the zincblende BP(110) surface (space group F4̄3m, #216) (11.3 Å thick) was studied in HSE06@PBE, where its ionization energy equals 6.0 eV.